First-principles data

| crystal | symmetry | theory | result |
|---|---|---|---|
| C7H5AtO2 | P21 | HSE06+D3 | calculated bandgap energy 3.12 eV |
| CsKCdPb | Ama2 | r2SCAN meta-GGA | VRH shear modulus G 5.39 GPa; E_Hill 14.15 GPa; Poisson's ratio (Hill) 0.312; aggregate compressional wave velocity VP 2.052 km/s; vt (polycrystal) 1.072 km/s |